| formula | symmetry | system | method | remark | result |
|---|---|---|---|---|---|
| zirconium carbide ZrC | Fm-3m, No. 225 | Au atom occupying a C lattice site (Au$_\text{C}$), rich limits from the elemental reference phases or the onset of spontaneous vacancy formation, neglecting secondary compound phases | r2SCAN meta-GGA | not checked against measurements | solution energy (Zr-rich, Au from bulk Au) 2.55 eV; solution energy (C-rich, Au from bulk Au) 3.69 eV |
| Ni3Al | Pm-3m | interstitial P, most stable site, P next to 6 Ni, P taken from PH3 with release of H2 | r2SCAN+rVV10 on rescaled r2SCAN geometries | not checked against measurements; run without spin, though r2SCAN would give the crystal moments | solution energy (without zero-point energy) 0.33 eV; solution energy (with zero-point energy from r2SCAN) 0.18 eV |
| tantalum silicide TaSi$_2$ | P6$_2$22, No. 180 | In atom occupying a Ta lattice site (In$_\text{Ta}$) | optB86b-vdW on r2SCAN geometries | not checked against measurements | solution energy (against bulk In and bulk Ta) 4.76 eV |
| titanium carbide TiC | Fm-3m, No. 225 | Li atom occupying a Ti lattice site (Li$_\text{Ti}$), rich limits from the elemental reference phases or the onset of spontaneous vacancy formation, neglecting secondary compound phases | r2SCAN meta-GGA | not checked against measurements | solution energy (Ti-rich, Li from bulk Li) 4.74 eV; solution energy (C-rich, Li from bulk Li) 3.93 eV |
| an extra Mo atom in amorphous sp²-bonded BN | - | charge +2, Fermi level at mid-gap, mean over cells' lowest sites | HSE06 on r2SCAN geometries | not checked against measurements; the glass is a bond-switching model; the glass settled further in some cells | solution energy (against a free Mo atom) -2.77 eV |
| RhAl intermetallic | Pm-3m, No. 221 | Ag atom occupying an Al lattice site (Ag$_\text{Al}$), rich limits from the elemental reference phases or the onset of spontaneous vacancy formation, neglecting secondary compound phases | optB86b-vdW on r2SCAN geometries | not checked against measurements | solution energy (Rh-rich, Ag from bulk Ag) 0.16 eV; solution energy (Al-rich, Ag from bulk Ag) 1.89 eV |
| titanium silicide TiSi$_2$ | Cmcm, No. 63 | Rh atom occupying a Si lattice site (Rh$_\text{Si}$), most favorable crystallographically distinct site, rich conditions limited only by the pure elements or spontaneous vacancies, no other intermetallics or compounds included | RPBE on r2SCAN geometries | not checked against measurements | solution energy (Ti-rich, Rh from bulk Rh) -1.52 eV; solution energy (Si-rich, Rh from bulk Rh) -0.83 eV |
| MgAl$_2$O$_4$ in non-crystalline form | - | one He atom, energetically preferred site in one glass model, centered 2.47 Å from the nearest atom of the unperturbed network, closest approach He–Al at 2.49 Å | PBE0-D3(BJ) on r2SCAN+rVV10 geometries | not checked against measurements; a learned potential made the glass | solution energy (from the free gas, negative if bound) 0.22 eV |
| tungsten nitride WN | Pm-3m, No. 221 | interstitial S (S$_\text{i}$), lowest-energy site, S kicks out N and occupies its site, S coordinated by 4 W and 8 N, host N displaced off-lattice, S referenced to H$_2$S with H$_2$ as by-product | RPBE on rescaled r2SCAN geometries | not checked against measurements; the lowest interstitial has a host atom off its site, which may take a high barrier to reach; in the undisturbed crystal it would dissolve less, bind to vacancies more strongly and perhaps move faster | solution energy (without zero-point energy) 3.43 eV; solution energy (with zero-point energy from r2SCAN) 3.37 eV |
| W_i in amorphous TiO$_2$ | - | +4 charge state, Fermi level at the middle of the gap, averaged over supercells using the most stable site in each | r2SCAN+rVV10 on r2SCAN geometries | not checked against measurements; a learned potential made the glass; charge or spin leaves the guest in some cells | solution energy (against bulk W) -4.08 eV; solution energy (against a free W atom) -12.43 eV |
| Ni$_2$Al$_3$ intermetallic | P-3m1, No. 164 | Li atom occupying a Ni lattice site (Li$_\text{Ni}$), rich limits from the elemental reference phases or the onset of spontaneous vacancy formation, neglecting secondary compound phases | optB86b-vdW on r2SCAN geometries | not checked against measurements | solution energy (Ni-rich, Li from bulk Li) 1.56 eV; solution energy (Al-rich, Li from bulk Li) 0.01 eV |
| tantalum carbide Ta$_2$C | P-3m1, No. 164 | Nb atom occupying a Ta lattice site (Nb$_\text{Ta}$) | r2SCAN meta-GGA | not checked against measurements | solution energy (against bulk Nb and bulk Ta) 0.16 eV |
| W_i in amorphous Si$_2$N$_2$O | - | +1 charge state, Fermi level at the middle of the gap, averaged over supercells using the most stable site in each | r2SCAN meta-GGA | not checked against measurements; a learned potential made the glass; the guest binds to a flaw of the glass in some cells | solution energy (against bulk W) 3.88 eV; solution energy (against a free W atom) -4.05 eV |
| PtAl$_2$ intermetallic | Fm-3m, No. 225 | interstitial Cl (Cl$_\text{i}$), most stable site, Cl replaces Pt and kicks it off its lattice site, Cl bonded to 8 Al, displaced Pt off-lattice, Cl referenced to Cl$_2$ gas | RPBE on rescaled r2SCAN geometries | not checked against measurements; the lowest interstitial has a host atom off its site, which may take a high barrier to reach; in the undisturbed crystal it would dissolve less, bind to vacancies much more strongly and perhaps move faster | solution energy (without zero-point energy) 0.84 eV; solution energy (with zero-point energy from r2SCAN) 0.84 eV |
| Au | Fm-3m, No. 225 | interstitial B (B$_\text{i}$), energetically preferred site, surrounded by 6 Au, B chemical potential set by rhombohedral α-B | RPBE on rescaled r2SCAN geometries | the same calculation in r2SCAN missed its lab check on heats of solution | solution energy (without zero-point energy) 1.77 eV |
| hafnium carbide HfC | Fm-3m, No. 225 | interstitial In (In$_\text{i}$) | RPBE on r2SCAN geometries | not checked against measurements; it pushes an atom of C off its site | solution energy (against bulk In) 9.70 eV |
| Co_i in amorphous Hf$_2$Si$_2$O$_5$N$_2$ | - | +3 charge state, Fermi level at the middle of the gap, averaged over supercells using the most stable site in each | HSE06 on r2SCAN geometries | not checked against measurements; a learned potential made the glass; charge or spin leaves the guest in some cells | solution energy (against a free Co atom) -1.16 eV |
| molybdenum phosphide MoP | P-6m2, No. 187 | interstitial Cl (Cl$_\text{i}$), Cl incorporated from HCl with loss of H$_2$, at its preferred site coordinated to 3 Mo and 6 P | RPBE on rescaled r2SCAN geometries | not checked against measurements | solution energy (without zero-point energy) 7.53 eV; solution energy (with zero-point energy from r2SCAN) 7.56 eV |
| an extra Rh atom in amorphous AlN | - | charge +2, Fermi level at mid-gap, mean over cells' lowest sites | r2SCAN meta-GGA | not checked against measurements; a learned potential made the glass; charge or spin leaves the guest in some cells | solution energy (against bulk Rh) 3.47 eV; solution energy (against a free Rh atom) -1.94 eV |
| Zn_i in amorphous La$_2$O$_3$ | - | +2 charge state, Fermi level at the middle of the gap, averaged over supercells using the most stable site in each | DD-PBE0 on r2SCAN geometries | not checked against measurements; a learned potential made the glass; the glass settled further in some cells | solution energy (against a free Zn atom) -1.95 eV |
| nickel silicide Ni$_3$Si | Pm-3m, No. 221 | Os atom occupying a Ni lattice site (Os$_\text{Ni}$), rich limits from the elemental reference phases or the onset of spontaneous vacancy formation, neglecting secondary compound phases | r2SCAN meta-GGA | not checked against measurements | solution energy (Ni-rich, Os from bulk Os) 1.26 eV; solution energy (Si-rich, Os from bulk Os) 0.68 eV |
| TiO$_2$ in non-crystalline form | - | one triplet O2 molecule, guest in the most stable position of one cell, its centre 2.49 Å from the nearest atom of the empty glass, nearest guest–host pair O–O at 2.69 Å | rev-vdW-DF2 on r2SCAN+rVV10 geometries | not checked against measurements; a learned potential made the glass; the search can miss sites where the gas takes an electron or reacts | solution energy (from the free gas, negative if bound) 0.22 eV |
| WSi2 | I4/mmm | N trapped at a vacancy of Si, N next to 1 Si and 4 W, including the vacancy's formation, N taken from NH3 with release of H2, removed Si referred to the pure element | RPBE on rescaled r2SCAN geometries | not checked against measurements; vacancy energies converge slowly with the cell's size in this crystal | solution energy (without zero-point energy) 4.36 eV; solution energy (with zero-point energy from r2SCAN) 3.94 eV |
| Nb4N3 | I4/mmm | Ca on Nb's site, the lowest of the inequivalent sites | RPBE on r2SCAN geometries | not checked against measurements | solution energy (against bulk Ca and bulk Nb) 0.54 eV |